{"compound": "Ge2SiN4", "space_group": "#11", "method": "r²SCAN", "volume [Å³ per atom]": 12}
{"compound": "B2 MgAg", "space_group": "Pm-3m", "system": "(210) surface", "method": "r²SCAN", "surface energy [J/m²]": 1.1}
{"compound": "ordered GeSe0.875S0.125", "space_group": "#2", "method": "AMSET without the carriers' screening of phonons (r2SCAN's bands fitted to HSE06's, with spin-orbit coupling)", "mobility of holes at 600 K by AMSET [cm²/(V s)]": 15, "peak power factor with holes at 600 K by AMSET [μW/(cm K²)]": 14.4, "Seebeck coefficient with 10¹⁹ holes per cm³ at 600 K by AMSET [μV/K]": 431, "peak figure of merit with holes at 600 K for an assumed lattice": 0.60, "mobility of holes at 600 K by AMSET along the second-best axis [cm²/(V s)]": 13, "rate at which polar phonons scatter holes in the pure crystal at 600 K [per ps]": 106.3}
{"compound": "AgAuInAlTe4", "space_group": "#82", "method": "r2SCAN+rVV10", "volume [Å³ per atom]": 31}
{"compound": "ZnMnS2", "space_group": "Pna21", "system": "(320) surface", "method": "r²SCAN", "surface energy [J/m²]": 0.6}
{"compound": "Bi2PTe3IBr2(001)", "space_group": "#8", "method": "r2SCAN+rVV10", "surface energy [J/m²]": 0.1}
{"compound": "ordered Sr0.5Ca1.5AlGeO6", "space_group": "#6", "method": "r2SCAN+rVV10, from the Fermi surface", "mean plasma frequency [eV]": 2.22}
{"compound": "ordered WTe0.5S1.5", "space_group": "#6", "method": "r2SCAN+rVV10", "shear modulus [GPa]": 37, "Young's modulus [GPa]": 89}
{"compound": "PbSn2O6(130)", "space_group": "#60", "method": "r²SCAN", "surface energy [J/m²]": 1.3}
{"compound": "Ir3InB(100)", "space_group": "#221", "method": "r²SCAN", "surface energy [J/m²]": 1.8}
{"compound": "Sr2AlSn3", "space_group": "#156", "method": "r²SCAN", "net moment [μB per atom]": 0.0}
{"compound": "Ag3Sn2Si3P6(100)", "space_group": "#217", "method": "r2SCAN+rVV10", "remark": "may be polar", "surface energy [J/m²]": 1.1}
{"compound": "Y4GaSe3", "space_group": "I4/mmm", "system": "(101) surface", "method": "r²SCAN", "surface energy [J/m²]": 0.8}
{"compound": "YScZr2N4", "space_group": "#166", "method": "r²SCAN", "energy of formation [eV per atom]": -2.0}
{"compound": "WBSe2S", "space_group": "#156", "system": "carriers: holes", "method": "a thermal average over PBEsol's bands (fitted to HSE06's, with spin-orbit coupling)", "holes' conductivity mass on HSE06's bands [mₑ]": 0.618}
{"compound": "Ti3Ru2O11", "space_group": "#15", "method": "r²SCAN", "remark": "without LO-TO splitting", "top optical phonon [cm⁻¹]": 802}